DFT results

According to optB88-vdW, ordered MoSe1.5Te0.5 (space group P3m1, #156) (uniaxially strained by -1.5% along [11-20]) has a total energy per atom referenced to zero strain of 2.319 meV atom⁻¹ and a σ (uniaxial, tension positive) of -2.202 GPa. At the PET-MAD-S 1.6 (machine-learned potential) level, MgRh6P4 (space group P-6m2, #187) (biaxial ε_∥ = +1%, (0001) plane) shows a total energy per atom referenced to zero strain of 2.235 meV atom⁻¹ and an avg. in-plane stress (+ = tension) of 2.547 GPa. At the CHGNet 0.3.0 (machine-learned potential) level, Fe2Co3PtNi2 (space group Pmmm) (-3% biaxial strain in the (001) plane, other dimensions held) shows a total energy per atom referenced to zero strain of 17.44 meV atom⁻¹ and an avg. in-plane stress (+ = tension) of -9.144 GPa. According to PBE+D3, ordered GaTe0.75S0.25 (space group P3m1, #156) (biaxial ε_∥ = -2%, (0001) plane) has a total energy per atom referenced to zero strain of 6.583 meV atom⁻¹ and an avg. in-plane stress (+ = tension) of -1.840 GPa. According to rigid-ion Morse (force field), rhombohedral barium metatitanate (space group R3m, #160) ((0001) plane strained biaxially by +2%, remaining dimensions unchanged) (remark: doubtful) has a total energy per atom referenced to zero strain of 12.43 meV atom⁻¹ and an avg. in-plane stress (+ = tension) of 7.414 GPa. According to PBEsol, FeCoNi (space group Amm2, #38) (biaxial ε_∥ = +3%, (001) plane) (remark: doubtful) has a total energy per atom referenced to zero strain of 17.87 meV atom⁻¹. According to CHGNet 0.3.0+D3(BJ) (machine-learned potential), wurtzite AlN (space group P63mc) (+0.8% biaxial strain in the (10-10) plane) has a total energy per atom referenced to zero strain of 1.014 meV atom⁻¹ and an avg. in-plane stress (+ = tension) of 1.944 GPa. According to PET-MAD-S 1.6+D3(BJ) (machine-learned potential), ordered Mg0.25Zn0.75O (space group P-43m, #215) (uniaxially strained by +1.5% along [001]) has a total energy per atom referenced to zero strain of 0.468 meV atom⁻¹ and a σ (uniaxial, tension positive) of 0.866 GPa. According to MACE-MPA-0 (machine-learned potential), LiC (space group Immm, #71) (biaxial ε_∥ = +1%, (001) plane) has a total energy per atom referenced to zero strain of 1.072 meV atom⁻¹ and an avg. in-plane stress (+ = tension) of 1.442 GPa. According to PET-MAD-S 1.6 (machine-learned potential), ordered SrGa1.5Al2.5 (space group P2, #3) (uniaxially strained by -2.4% along [001]) has a total energy per atom referenced to zero strain of 3.728 meV atom⁻¹ and a σ (uniaxial, tension positive) of -2.360 GPa. At the PET-OMat-S (machine-learned potential) level, Mn3Ni9Ga4 (space group P4/mmm) (-1.6% biaxial strain in the (001) plane) shows a total energy per atom referenced to zero strain of 2.488 meV atom⁻¹ and an avg. in-plane stress (+ = tension) of -2.127 GPa. At the MACE-MPA-0 (machine-learned potential) level, B1 barium monoselenide (biaxial ε_∥ = +2.4%, (001) plane) shows a total energy per atom referenced to zero strain of 11.49 meV atom⁻¹ and an avg. in-plane stress (+ = tension) of 1.929 GPa.